Measurements on CsN3 (I4/mcm) find a density of 3.5 g/cm³ (approximate). Calculations on CsN3 (P4/mmm) with HSE06 yield an a-axis length of 4.050 Å, a c of 5.712 Å, a theoretical density of 3.101 g/cm³ and an avg. NN distance rNN of 1.712 Å. Calculations on K2GaAlO4 (I-4) with PBEsol yield a min. optical phonon freq. at Γ (imag. as negative) of 98.39 cm⁻¹. With r2SCAN, we obtain for Ni3In (I4/mmm) a theoretical density of 9.586 g/cm³, an avg. NN distance rNN of 2.581 Å, an a-axis length of 3.794 Å, a c of 7.000 Å and a Ni-site bond length averaged over the 12 nearest neighbours of 2.615 Å. With r2SCAN, we obtain for Zr2AgIn (Cmmm) a near-Fermi-level density of states (DOS, window half-width ≈ 0.2 eV) of 0.840 states/eV per atom, an avg. Fermi velocity vF of 4.551 10⁵ m/s, an orientationally averaged unscreened plasma frequency of 5.321 eV and a direction-averaged ρλ of 9.599 10⁻¹⁶ Ω m². With PBEsol, we obtain for Ca3AlGa2Si2NbO14 (C2) (+0.5% [100] uniaxial strain) a min. optical phonon freq. at Γ (imag. as negative) of 54.18 cm⁻¹, a ⟨ε∞⟩ of 3.564 and an orientationally averaged refractive index in the long-wavelength limit of 1.888. With LDA, we obtain for La4TeSe3At4 (Cm) an average volume per atom of 38 Å3/atom. With HSE06, we obtain for Ti6Cd2Cu (Fmmm) (+1.5% [010] uniaxial strain) a computed bandgap of 0.0 eV. With PBEsol, we obtain for Sr2ZrO3F2 (P4/nmm) a hole conductivity effective mass (directional harmonic mean) of 1.581 mₑ.